Computed values

Calculations on the point defect Rh_Mg in cubic magnesium germanide (6.25% Rh-doped) with r2SCAN meta-GGA yield a cell parameter a of 6.318 Å, an average distance from the dopant site to its 4 nearest neighbors of 2.629 Å and a ΔV/V (per-atom volumes) of -2.273 %.
With r2SCAN meta-GGA, we obtain for Se substituting for S in MgCd5STe5 (P3m1) (1 in 4) a cell parameter a of 4.546 Å, a c lattice constant of 22.33 Å, an average distance from the dopant site to its 4 nearest neighbors of 2.724 Å and a ΔV/V (per-atom volumes) of 0.487 %.
Calculations on the point defect In_Cd in MgCdZn2S4 (P3m1, No. 156) (1 in every 4 substituted) with r2SCAN meta-GGA yield a cell parameter a of 3.932 Å, a c lattice constant of 13.11 Å, an average distance from the dopant site to its 4 nearest neighbors of 2.585 Å and a ΔV/V (per-atom volumes) of 1.028 %.
With r2SCAN meta-GGA, we obtain for Fr3As (P63/mmc, No. 194) a cell parameter a of 6.498 Å and a c lattice constant of 11.56 Å.